- ordered In0.2Ga0.8Sb (R3m, #160), (11-20) face, d_slab = 4.4 Å: DFT-PBEsol ionisation energy 4.84 eV
- HfZr2TiO8 (P-42m): GW (G₀W₀@PBE) theoretical VBM–CBM gap 5.20 eV
- Be9Mg2Ga (P-62m): DFT-PBEsol (remark: doubtful: the cell and its end members may not have kept one structure) formation energy referenced to the P-6m2 phases of Be3Mg and Be3Ga -59.02 meV atom⁻¹
- ordered Al1.5Ga0.5O3 (R3, #146), neutral O vacancy defect (Vac_O) (site 1 of 2), 40-atom host supercell, chemical potentials taken from the elemental phases: SevenNet-0+D3(BJ) (machine-learned potential) defect formation energy 6.19 eV
- Zr2CN (R-3m, #166), (11-20) face, d_slab = 9.8 Å: DFT-PBE (remark: doubtful: it includes the strain energy of another functional's geometry) surface formation energy 3.02 J/m2
- diamond-cubic germanium (Fd-3m, #227), (111) face, 6.6 Å film with H-terminated surfaces: DFT-PBEsol theoretical lowest direct bandgap 0.683 eV
- Rh2Ni3Al10 (P4/mmm), neutral Al vacancy (next to 6 Al and 4 Ni), 30-atom cell, from the pure elements: PW91 (remark: doubtful: it includes the strain energy of another functional's geometry) defect formation energy 1.18 eV
- ditantalum carbide, (10-10) thin film, approximately 8 Å thick, with W on the outermost Ta sites: DFT-PBE near-Fermi-level density of states (DOS, window half-width ≈ 0.2 eV) 0.636 states/eV per atom
- Ga2CO (P3m1, #156): DFT-PBE K0 129 GPa
- antiferroelectric orthorhombic lead hafnium oxide, In-on-Pb substitution (In_Pb) (4-fold site), sublattice concentration 1/8: r2SCAN+rVV10 (remark: doubtful: it includes the strain energy of another functional's geometry) substitution energy 0.89 eV
- diantimony trisulfide (R-3m, #166): SevenNet-l3i5+D3(BJ) (machine-learned potential) E_f -0.36 eV per atom; vs experimental value: Sb2S3 (amorphous): formation enthalpy -35.2 kcal/mol (298 K, orange form)
- sodium cuprate(III) (C2/m, #12), (010) face, d_slab = 5.5 Å: DFT-PBE vacuum work function 5.50 eV